Computed values

compound; symmetry; system; method; remark; result
BiScSe₃; P2₁/m, No. 11; -; PBEsol; -; "directionally averaged hole effective mass (harmonic mean) 0.463 m0; G_Hill 14.44 GPa; Hill-averaged Young's modulus 37.13 GPa; Poisson's ratio (Voigt–Reuss–Hill average) 0.286; isotropic aggregate V_P 2.830 km s⁻¹"
AlZn₂CuSe₄; I-42m, No. 121; -; r2SCAN; -; effective mass of electrons 0.14 m0
AlGaInN₃; P3m1, No. 156; -; PBEsol; -; θ_D^el 545.8 K
CdZnS2; R3m; +3% shear strain between [0001] and [11-20]; PBEsol; doubtful; static dielectric constant ε_0 9.7